Calculations on La5NiAu2 (space group Pbam) with DFT (r2SCAN) yield a resistivity times mean free path along worst axis of 37.2 ×10⁻¹⁶ Ω m².

With DFT (r2SCAN), we obtain for Ba3CaNi (space group Pm-3m, no. 221) a unscreened plasma energy of free electrons of 2.61 eV, a lowest plasmon of 6.52 eV, a plasmonic quality −ε1/ε2 at 633 nm of 0.68, a sunlight absorbed by an opaque piece of 41 %, a daylight through a 10 nm film of 42 % and a mean interband ε2 from 800 to 2500 nm of 27.

With r²SCAN+rVV10, we obtain for La7ReCl12 (space group R-3) an electrons per atom (filled shells, Cl 3p) of 5.4 and a band centre from the valence band top (filled shells, Cl 3p) of -5.72 eV.

With r²SCAN+U, we obtain for CuMg14NiO16 (space group Pmmm, no. 47) an energy of formation of -2.8 eV/atom.

Calculations on TlFePaO5 (space group P-1, no. 2) with r²SCAN+U yield a volume of 16 Å³/atom.

With DFT (r2SCAN), we obtain for CsAsIF3 (space group C2/m, no. 12) a mean electron mass of 1.10 m_e.

With DFT (r2SCAN), we obtain for Y4Ag (space group I4/mmm) a resistivity times mean free path along worst axis of 61.4 ×10⁻¹⁶ Ω m².

Calculations on ordered Sc2CuGa0.5Al0.5 (space group R-3m, no. 166) with DFT (r2SCAN) yield a volume of 18 Å³/atom.

Calculations on costibite CoSbS (space group Pmn21) with DFT (r2SCAN) yield a shear modulus of 85.7 GPa, a Young's modulus of 207 GPa, a Poisson ratio of 0.21, a density of 6.92 g/cm³, a hydrostatic bulk modulus of 119 GPa and a universal anisotropy index of 0.25. In the lab, it shows a density of 6.89 g/cm³ (costibite, calculated from cell, X-ray).

Calculations on K2Ga2O(PO4)2 (space group P-1, no. 2) with r²SCAN + SOC yield a valence spin splitting of 0.00 meV, a valence spin splitting coefficient α of 0.00 eV Å, a conduction spin splitting of 0.00 meV and a conduction spin splitting coefficient α of 0.00 eV Å.

Calculations on Ti5V(PO4)6 (space group P1, no. 1) with r²SCAN+U yield an energy of formation of -2.8 eV/atom.

Calculations on terbium (Tb) (space group Im-3m, no. 229) with DFT (r2SCAN) yield a plasma frequency of 4.82 eV, a rms Fermi velocity of 3.66 ×10⁵ m/s and a resistivity times mean free path of 8.51 ×10⁻¹⁶ Ω m².